## Ta at the (10-12)[1-210] symmetric tilt grain boundary in hcp Ru, occupying Ru lattice sites, 2.92 solutes per nm²
r²SCAN results
minimum Ta–Ru separation: 2.59 Å
Bader-analysis charge state of the tantalum solute (negative = electrons gained): 1.41 e
expansion normal to the boundary relative to the clean boundary: 0.06 Å